Simulation summary

Formula	Symmetry	Case	Theory	Work function Φ [eV]
rhombohedral Sc2AsS	R-3m	(11-20) surface plane, film thickness 7.5 Å	r2SCAN	3.53
tetragonal AlCr4	I4/m	(110) surface plane, film thickness 18.1 Å	LDA	4.17